HgSnS2, sheet by r2SCAN meta-GGA (remark: doubtful) => electron affinity 4.7 eV